Simulation summary

a wurtzite-type Zn₀.₆₇Mg₀.₃₃O(0001) capacitor with Al-terminated RhAl(001) electrodes at zero bias (8 cation planes thick, ordered alloy with zigzag chains of the rarer cation, CsCl-type RhAl strained to fit the film, single domain) was studied in r²SCAN+rVV10 (remark: not checked against measurements), where its lower principal misfit strain in the electrode fitted to the film (+ tensile, − compressive) equals -5.8 % and its upper principal value of the electrode's lattice-mismatch strain when fitted to the film (positive if stretched) equals -2.0 %.